Simulation summary

## a-Si₀.₇Mg₀.₃O₀.₅₂₃N₀.₇₈₅
r2SCAN+rVV10 results
remark: a learned potential made the glass; this method failed its lab check; its conductivities tend to be low
κAF at 300 K: 1.24 W m⁻¹ K⁻¹
thermal diffusivity at 300 K: 0.571 mm²/s

## a-(Al₂O₃)₀.₂₉₉(BaO)₀.₄₉₄(HfO₂)₀.₂₀₈
r2SCAN+rVV10 results
remark: a learned potential made the glass; this method failed its lab check; its conductivities tend to be low
κAF at 300 K: 0.570 W m⁻¹ K⁻¹
thermal diffusivity at 300 K: 0.292 mm²/s

## a-(Al₂O₃)₀.₈₀₂(SiO₂)₀.₁₉₈
r2SCAN+rVV10 results
remark: a learned potential made the glass; this method failed its lab check; its conductivities tend to be low
κAF at 300 K: 1.43 W m⁻¹ K⁻¹
thermal diffusivity at 300 K: 0.602 mm²/s

## a-Ge₃₉Si₁₇Se₄₄ (at.%)
r2SCAN+rVV10 results
remark: a learned potential made the glass; this method failed its lab check; its conductivities tend to be low
κAF at 300 K: 0.203 W m⁻¹ K⁻¹
thermal diffusivity at 300 K: 0.140 mm²/s

## amorphous Si56Zr24Al20 oxynitride with 10% N
r2SCAN+rVV10 results
remark: a learned potential made the glass; this method failed its lab check; its conductivities tend to be low
κAF at 300 K: 0.855 W m⁻¹ K⁻¹
thermal diffusivity at 300 K: 0.427 mm²/s

## amorphous Hf44Zr40Y16 oxide
r2SCAN+rVV10 results
remark: a learned potential made the glass; this method failed its lab check; its conductivities tend to be low
κAF at 300 K: 0.907 W m⁻¹ K⁻¹
thermal diffusivity at 300 K: 0.359 mm²/s

## a-Zr₀.₅₈Hf₀.₂₇La₀.₁₅O₁.₂₁₆N₀.₄₇₃
r2SCAN+rVV10 results
remark: a learned potential made the glass; this method failed its lab check; its conductivities tend to be low
κAF at 300 K: 0.851 W m⁻¹ K⁻¹
thermal diffusivity at 300 K: 0.357 mm²/s

## a-Si₇₀N₃₀ (ρ = 2.607 g/cm³)
r2SCAN+rVV10 results
remark: a learned potential made the glass; this method failed its lab check; its conductivities tend to be low
κAF at 300 K: 0.871 W m⁻¹ K⁻¹
thermal diffusivity at 300 K: 0.467 mm²/s

## a-C₈₀H₂₀ (ρ = 2.310 g/cm³)
r2SCAN+rVV10 results
remark: a learned potential made the glass; this method failed its lab check; its conductivities tend to be low
κAF at 300 K: 1.54 W m⁻¹ K⁻¹
thermal diffusivity at 300 K: 0.839 mm²/s

## amorphous Ba50Hf27Ta23 oxide
r2SCAN+rVV10 results
remark: a learned potential made the glass; this method failed its lab check; its conductivities tend to be low
κAF at 300 K: 0.489 W m⁻¹ K⁻¹
thermal diffusivity at 300 K: 0.253 mm²/s

## amorphous Ge39Se40Te21
r2SCAN+rVV10 results
remark: a learned potential made the glass; this method failed its lab check; its conductivities tend to be low
κAF at 300 K: 0.150 W m⁻¹ K⁻¹
thermal diffusivity at 300 K: 0.115 mm²/s

## amorphous Si29.6Ti2.4Al1.7O66.4
r2SCAN+rVV10 results
remark: a learned potential made the glass; this method failed its lab check; its conductivities tend to be low
κAF at 300 K: 0.927 W m⁻¹ K⁻¹
thermal diffusivity at 300 K: 0.548 mm²/s

## amorphous Ti68Zr32 oxide
r2SCAN+rVV10 results
remark: a learned potential made the glass; this method failed its lab check; its conductivities tend to be low
κAF at 300 K: 1.10 W m⁻¹ K⁻¹
thermal diffusivity at 300 K: 0.425 mm²/s

## amorphous Si39Ti31Nb30 oxide
r2SCAN+rVV10 results
remark: a learned potential made the glass; this method failed its lab check; its conductivities tend to be low
κAF at 300 K: 0.824 W m⁻¹ K⁻¹
thermal diffusivity at 300 K: 0.419 mm²/s

## a-Al₀.₇₆Si₀.₂₄O₀.₈₆₁N₀.₅₀₆
r2SCAN+rVV10 results
remark: a learned potential made the glass; this method failed its lab check; its conductivities tend to be low
κAF at 300 K: 1.44 W m⁻¹ K⁻¹
thermal diffusivity at 300 K: 0.620 mm²/s

## a-Ga₂₆Ge₄₀Se₃₄ (at.%)
r2SCAN+rVV10 results
remark: a learned potential made the glass; this method failed its lab check; its conductivities tend to be low
κAF at 300 K: 0.287 W m⁻¹ K⁻¹
thermal diffusivity at 300 K: 0.181 mm²/s